Simulation summary

| Formula | Space group | System | observed | Method | Remark | Result |
|---|---|---|---|---|---|---|
| amorphous SiO2 with 4.1 Si-CH3 per nm² | - | C atom (in C12H28HfO4; bonded to 3 H and C; one of 8 alike) of reacted Hf(OiPr)4 (split into C9H21HfO3 (on O) and C3H7O (on Si)), coverage 0.34 per nm² | - | PBEsol ΔSCF on r²SCAN+rVV10 geometries | its lab check passed, but had no case like this; one small patch, and a learned potential made the glass; other products may be lower | BE(C 1s) relative to E_vac of the surface prior to adsorption (single-line experimental calibration) 289.93 eV |
| W | Im-3m, No. 229 | (433) surface, vicinal to (211), no surface reconstruction | W (Im-3m): mean surface energy 2.9 J/m² (crystal-vapor) | RPBE on rescaled PBEsol geometries | not checked against measurements | surface energy 3.41 J m⁻² |
| HfZrO4 | Pc | N on O's site next to N on O's site, an ordered alloy, in its lowest form at each charge | - | r2SCAN meta-GGA | the supercell may bias an open shell's anisotropy; not checked against measurements | lowest eigenvalue of the elastic dipole tensor in charge state +3, with the Fermi level at the VBM (positive for lattice expansion) 10.7 eV; intermediate principal value of the elastic dipole tensor (positive = expansive) for charge state +3, Fermi level at the VBM 13.3 eV; maximum eigenvalue of the elastic dipole tensor Pij for q = +3 and EF = E_VBM (positive = expansive) 23.0 eV |
| interfacial N-vacancy–Cl complex in the coherently strained Al0.25Ga0.75N/GaN(0001) heterostructure | - | 1.6 Å inside GaN from interface 1, Al0.25Ga0.75N/GaN on the (0001) Ga face | - | HSE06 hybrid DFT | one site in one model; not checked against measurements | passivation energy ΔE_pass w.r.t. molecular Cl2 at EF − E_VBM = Eg/2 in GaN (< 0 if exothermic) -1.31 eV; passivation reaction energy (negative if exothermic) from HCl, releasing 1/2 H2, Fermi level at mid-gap of GaN -0.34 eV |
| bare Cu(111) | - | Si atom (bonded to 3 O and C) of intact adsorbed SiMe(OMe)3, coverage 1.14 per nm² | - | PBEsol ΔSCF on r²SCAN+rVV10 geometries | its lab check passed, but had no case like this; the hole is probably overscreened in this small cell | Si 2p3/2 binding energy (referenced to the Fermi level, calibrated to one measured line) 102.46 eV |
| bare (111)-oriented Rh | - | band of the wag of NH2 bonded to two Rh (2 modes per cell) at the reacting site after the step N2H4 → NH2* + NH2* (N2H4 dissociates at its N-N bond), cell area 1.0 nm² | - | rev-vdW-DF2 | not checked against measurements; the product may have lower forms | out-of-plane IR intensity per cell 0.0 km/mol |
| a single Al adatom at a B step (with a triangular microfacet) of Ag(111) | - | - | - | transition-state theory on PBEsol with r²SCAN+rVV10's prefactor | the same calculation in r2SCAN+rVV10 missed its lab check on barriers; the adatom is metastable, as it's lower once it enters or rearranges the surface; only a scale, as the barrier is under 3 kT | k_terrace per path for hopping (T = 25 °C) 3.6e+11 s⁻¹; k_terrace per path for hopping (T = 100 °C) 5.4e+11 s⁻¹; k_terrace per path for hopping (T = 250 °C) 8.4e+11 s⁻¹; k_terrace per path for hopping (T = 400 °C) 1.1e+12 s⁻¹ |
| elementary step MoBr4* → MoBr3* + Br* on the Br-precovered (7.4 per nm²) Si-terminated Mo3Si(110) surface | - | surface cell area 1.35 nm² | - | harmonic transition-state theory on RPBE//rev-vdW-DF2 | may be too fast, as any rise to the separated fragments isn't counted; the reactant is unbound in this method, so this means little | log10(k1/s⁻¹), forward step, T = 200 °C -40.0; log10(k1/s⁻¹), forward step, T = 300 °C -31.3; log10(k1/s⁻¹), forward step, T = 400 °C -25.2 |
| defect complex of an oxygen vacancy and an added hydrogen atom near the a-ZrO2/a-SiO2 heterointerface | - | depth in a-ZrO2 = 0.3 Å, relative to interface 1 | - | r2SCAN meta-GGA | one site in one model; a lower structure may be missing; the passivant doesn't stay bonded at the defect; includes a wider rearrangement of the stack; not checked against measurements | binding energy with respect to atomic H (positive = exothermic binding), q = +2 → +2 0.89 eV; hydrogen binding energy (positive when bound, relative to the free atom) for EF at the top of the valence band of amorphous ZrO2 4.67 eV |
| gas-phase ligand exchange Rh(acac)(cod) + SiH(CH3)3 → RhH(cod) + Si(CH3)3(OC(CH3)(CHC(CH3)(O))) | - | acac: acetylacetonate, cod: 1,5-cyclooctadiene | - | transition-state theory with Eckart tunneling on ωB97M-V//ωB97X-D3(BJ) | not checked against measurements | log10 of the bimolecular rate constant in cm³/(molecule·s) at 100 °C (high-pressure limit) -28.5; log10 of the bimolecular rate constant in cm³/(molecule·s) at 200 °C (high-pressure limit) -25.8; log10 of the bimolecular rate constant in cm³/(molecule·s) at 300 °C (high-pressure limit) -24.0; log10 of the bimolecular rate constant in cm³/(molecule·s) at 400 °C (high-pressure limit) -22.8 |
| zinc blende BeO with Zn on 16.7% of the cation sites | - | stress-free, one quasi-random Be40Zn8O48 cell | - | r²SCAN+rVV10 | not checked against measurements | total energy relative to the wurtzite structure 7.8 meV per formula unit |
| [Pb(C2HO4)(H2O)2]⁺(aq) | - | distorted seesaw, singlet, ligand bound by 2 carboxyl O, protonated at carboxyl O; ligand, in any protonation state: oxalate | - | ωB97M-V/SMD//B3LYP-D4 with no outer waters | - | lowest Pb–O(carboxyl) Wiberg bond index 0.18; largest Wiberg bond index between Pb and a carboxyl O of the ligand 0.33; smallest Wiberg bond order among the Pb–OH2 bonds 0.24; maximum lead–water bond order (Wiberg) 0.27 |
| a C vacancy near the interface of nitrided SiO2 on the polar faces of 4H-SiC | - | 1.3 Å into the 4H-SiC from interface 1, the Si face, (0001), of 4H-SiC against nitrided SiO2, at a site bonded to 4 Si | - | HSE06 hybrid DFT | one site in one model; this method missed its lab check | effective correlation energy U_eff at charge state -1 0.32 eV |
| reaction MoO2(acac)2* → MoO2(acac)* + acac* on Mo(110) precovered with 14.3 Al per nm² | - | 1.75 nm² cell, acac: acetylacetonate | - | harmonic transition-state theory on optB88-vdW//rev-vdW-DF2 | the same calculation in rev-vdW-DF2 missed its lab check on clean surfaces' barriers; the barrier may be too high, as the path starts above the reactants' lowest state; a lower path, on which other bonds change too, may exist; only an estimate, as no saddle converged; may be too fast, as any rise to the separated fragments isn't counted; further bonds break past the saddle | log10(k1/s⁻¹), forward step, T = 200 °C -3.7; log10(k1/s⁻¹), forward step, T = 300 °C -0.6; log10(k1/s⁻¹), forward step, T = 400 °C 1.6; log10 of the reactive sticking probability at 300 °C 0.0 |
| Ge(111):Cl with one Cl on every top-layer Ge atom, plus 1.6 adsorbed Cl per nm² | - | 1.25 nm² surface cell | - | r²SCAN+rVV10 | a rebuilt layer, which a real surface needn't reach; from a provisional projection | average ICOHP of the intact Ge–Ge back bonds before surface modification, for a lifted surface Ge that binds 1 added Cl -5.28 eV; ICOHP_avg of the unbroken back bonds to Ge following modification (raised surface Ge bearing 1 added Cl) -4.78 eV |
| Ta | Im-3m | free-standing 2.96 nm thick (111) film, 31 atomic layers, 300 K, current along [10-1] | - | PBEsol on rescaled r²SCAN geometries | not checked against measurements; functionals differ widely on its moments | Sharvin conductance per width GSh/W at a Fermi-level offset of -0.2 eV 35.1 G₀/nm; Sharvin conductance per width GSh/W at a Fermi-level offset of -0.1 eV 32.0 G₀/nm; Sharvin conductance per width GSh/W at a Fermi-level offset of +0.1 eV 28.7 G₀/nm; Sharvin conductance per width GSh/W at a Fermi-level offset of +0.2 eV 27.7 G₀/nm |